Compound; Space group; Method; Result
ZrBeC; P-6m2; r2SCAN meta-GGA; resistivity ρ at 300 K 9 micro-ohm cm
monoclinic MgHF; C2/m, No. 12; HSE06 hybrid DFT; "optical dielectric constant 2.02; frequency of the lowest Γ-point optical mode 64 cm⁻¹; frequency of the highest optical mode at the Γ point (LO–TO splitting included) 1249 cm⁻¹"
cubic La3Al; Pm-3m, No. 221; DFT (PBEsol); "clean-limit coherence length 16 nm; product λ⟨ω²⟩ of EPC constant and mean square phonon frequency 124 meV²; relative width of the superconducting gap distribution on the Fermi surface 20 %; London magnetic penetration depth of the defect-free crystal 72 nm; ωln 7.4 meV"
orthorhombic KCuAl2Se4; Ama2, No. 40; r2SCAN+rVV10; mean atomic volume 26 Å^3/atom